First-principles data

## initially clean rutile SnO2(110) with 7.0 O atoms per nm² each replaced by 2 F atoms, 1.29 nm² supercell
r2SCAN+rVV10 results
remark: a rebuilt layer, which a real surface needn't reach; sensitive to the slab's thickness
Bader charge state (average net charge) of newly added F attached to 1 Sn: -0.69 e
d(F-Sn), mean for added F bonded to 1 Sn: 1.890 angstrom